DFT results

With r2SCAN, we obtain for VFe5Si4 [P4/mmm, no. 123] a resistivity times mean free path along worst axis of 47.9 ×10⁻¹⁶ Ω m² and a spin polarisation of current of 24 %.

Calculations on DyNiSn [P-62m, no. 189] with r2SCAN yield a plasma frequency of 2.88 eV, a rms Fermi velocity of 4.23 ×10⁵ m/s, a resistivity times mean free path of 25.6 ×10⁻¹⁶ Ω m², a lowest plasma frequency of 2.42 eV, a highest plasma frequency of 3.63 eV and a resistivity times mean free path along best axis of 15.3 ×10⁻¹⁶ Ω m².